Simulation summary

Compound & Case & Method & Remark & Result \\
\hline
clean Ru(0001) & reaction [C4H10O3P]* + MoCl5 → Cl* + [C4H10O3P]MoCl4* at a full inhibitor layer of butylphosphonic acid (bound by BuPO3H2 → PC4H10O3* + ½ H2; 5.7 per nm²), less one molecule per cell,, 1.57 nm² cell & r2SCAN+rVV10 & not checked against measurements; includes a rearrangement of the surface; other bonds change too; the reference layer relaxed to a lower form & energy of the adsorbed products relative to the separated reactants -3.47 eV \\
the reaction CH3CH2CHCH2* → CH3CHCHCH2* + H* on Mo(110) & - & rev-vdW-DF2 & not checked against measurements & reaction energy at infinite separation of the adsorbed species -0.60 eV \\